[DFT-r2SCAN] NaNpO4 [No. 65]: average QTAIM atomic volume of Na = 8.1 Å3, average QTAIM atomic volume of Np = 14.1 Å3, average QTAIM atomic volume of O = 15.8 Å3
[DFT-r2SCAN] C36 TiCo2 [No. 194]: 3d-projected electron count per Ti site in the occupied bands = 2.9, occupied Ti 3d band centre relative to EF = -2.20 eV, 3d-projected electron count per Co site in the occupied bands = 7.8, occupied Co 3d band centre relative to EF = -2.86 eV
[DFT-r2SCAN] Cm(BF4)3 [No. 176]: magnitude of the Cm spin magnetic moment with spin-orbit coupling = 6.35 μ_B, total spin magnetization with SOC = 6.84 μB per formula unit
[DFT-r2SCAN] CrMnFeAl [No. 160]: 3d-projected electron count per Cr site in the occupied bands = 5.2, occupied Cr 3d band centre relative to EF = -2.23 eV, 3d-projected electron count per Mn site in the occupied bands = 5.7, occupied Mn 3d band centre relative to EF = -2.88 eV, 3d-projected electron count per Fe site in the occupied bands = 6.8, occupied Fe 3d band centre relative to EF = -2.64 eV
[r²SCAN+rVV10] C16H13Cl2N3S [No. 15]: first-neighbor distance r(H–N) = 1.02 Å, first-neighbor distance r(C–H) = 1.08 Å, first-neighbor distance r(C–N) = 1.33 Å, C–C nearest-neighbor distance = 1.37 Å, first-neighbor distance r(C–S) = 1.70 Å, first-neighbor distance r(C–Cl) = 1.78 Å
[r²SCAN+rVV10] C6H6N4O2 [No. 2]: bulk modulus divided by modulus of rigidity = 1.72, speed of sound (longitudinal) = 4.69 km/s, transverse sound velocity = 2.69 km/s, mean sound speed = 2.98 km/s, Debye temperature = 429 K, minimum lattice contribution to the thermal conductivity = 1.3 W/mK
[r²SCAN+U] CuPd2O5 [No. 15]: mean combined spin moment of each Cu atom and the polarization it induces = 1 μ_B
[r²SCAN+rVV10 shifted to the HSE06 gap] Cs2Ag3Br5 [No. 12]: zero-frequency electronic refractive index = 1.91, clamped-ion dielectric permittivity ε(∞) = 3.64, index of refraction at 589 nm = 1.96, long-wavelength birefringence = 0.020, 589 nm birefringence = 0.023, constringence = 23